First-principles data

Be1 Rh1 in Pm-3m by isotropic Eliashberg theory in r²SCAN -> superconducting temperature by isotropic Eliashberg theory 0.2 K
Li1 Nb2 S4 in P-3m1 by isotropic Eliashberg theory in PBEsol -> superconducting temperature by isotropic Eliashberg theory 1.4 K
L12 Mg3In in Pm-3m by isotropic Eliashberg theory in PBEsol -> superconducting temperature by isotropic Eliashberg theory 0.1 K [experimental value: superconducting temperature = 2.2 K (AuCu3 type)]
TaV2Os in Fm-3m by isotropic Eliashberg theory in PBEsol -> superconducting temperature by isotropic Eliashberg theory 0.0 K